Simulation summary

Heusler Cu2HfAl was studied in DFT (r2SCAN), where its formation energy equals -0.4 eV atom⁻¹.

Within hybrid DFT (HSE06), Cs3AuC4 (I-4m2) is found to have a formation energy of 0.2 eV atom⁻¹.

NaSbTeO6 (#4) was studied in DFT (r2SCAN), where its formation energy equals -1.4 eV atom⁻¹.

YH2S2I (#11) was studied in r²SCAN+D4, where its formation energy equals -1.1 eV atom⁻¹.